Computed values

1. Ti7VN8 in Fm-3m: r2SCAN elastic constant (C11) 609 GPa, elastic constant (C12) 131 GPa, elastic constant (C44) 179 GPa
2. Bi2 O6 Ru1 in C2/m: r2SCAN elastic constant (C44) 61.5 GPa, elastic constant (C55) 32.2 GPa, elastic constant (C66) 70.4 GPa, elastic constant (C15) -0.3 GPa, elastic constant (C25) -0.8 GPa, elastic constant (C35) -5.9 GPa
3. Cr2 Cu1 O6 in P-1: r2SCAN+U elastic constant (C11) 188 GPa, elastic constant (C12) 17.6 GPa, elastic constant (C13) 69.9 GPa, elastic constant (C22) 81.6 GPa, elastic constant (C23) 26.9 GPa, elastic constant (C33) 89.5 GPa
4. Al2 O7 Si1 Sr2 in P21: r2SCAN elastic constant (C46) 0.7 GPa
5. Ba3 O8 Ti3 in P-1: r2SCAN+U elastic constant (C44) 81.2 GPa, elastic constant (C55) 80.2 GPa, elastic constant (C66) 84.3 GPa, elastic constant (C14) -5.5 GPa, elastic constant (C15) -10.0 GPa, elastic constant (C16) 7.4 GPa
6. Cu3 Ni1 in I4/mmm: r2SCAN elastic constant (C11) 227 GPa, elastic constant (C12) 147 GPa, elastic constant (C13) 164 GPa, elastic constant (C33) 216 GPa, elastic constant (C44) 108 GPa, elastic constant (C66) 91.5 GPa
7. TiTe3 in P21/m: r2SCAN+rVV10 elastic constant (C46) 0.2 GPa
8. ordered HfAs0.75P0.25 in P-3m1: r2SCAN elastic constant (C11) 206 GPa, elastic constant (C12) 94.8 GPa, elastic constant (C13) 105 GPa, elastic constant (C33) 240 GPa, elastic constant (C44) 127 GPa, elastic constant (C14) -3.3 GPa
9. As2 Ca1 O8 V1 in C2/m: r2SCAN+U elastic constant (C44) 65.9 GPa, elastic constant (C55) 51.5 GPa, elastic constant (C66) 47.5 GPa, elastic constant (C15) -27.3 GPa, elastic constant (C25) -15.2 GPa, elastic constant (C35) -6.6 GPa
10. NbCoRuGa in F-43m: r2SCAN elastic constant (C11) 282 GPa, elastic constant (C12) 183 GPa, elastic constant (C44) 113 GPa
11. La9Ga4 in I4/m: r2SCAN elastic constant (C11) 57.1 GPa, elastic constant (C12) 46.8 GPa, elastic constant (C13) 25.8 GPa, elastic constant (C33) 54.2 GPa, elastic constant (C44) 22.4 GPa, elastic constant (C66) 25.3 GPa
12. In6 O12 W1 in R-3: r2SCAN elastic constant (C15) 6.4 GPa
13. C10H9NO4 in P-1: r2SCAN+rVV10 elastic constant (C44) 17.2 GPa, elastic constant (C55) 4.6 GPa, elastic constant (C66) 9.1 GPa, elastic constant (C14) -0.5 GPa, elastic constant (C15) 1.7 GPa, elastic constant (C16) 1.7 GPa
14. Ga1 Mg3 Sr4 in P4/mmm: r2SCAN elastic constant (C11) 36.4 GPa, elastic constant (C12) 16.0 GPa, elastic constant (C13) 18.4 GPa, elastic constant (C33) 31.5 GPa, elastic constant (C44) 24.9 GPa, elastic constant (C66) 19.9 GPa
15. B1 K1 O8 P2 Zn1 in C2/c: r2SCAN elastic constant (C11) 60.5 GPa, elastic constant (C12) -0.9 GPa, elastic constant (C13) 25.8 GPa, elastic constant (C22) 114 GPa, elastic constant (C23) 46.9 GPa, elastic constant (C33) 86.2 GPa
16. B1 Cu5 Pd4 in C2/m: r2SCAN elastic constant (C46) 2.1 GPa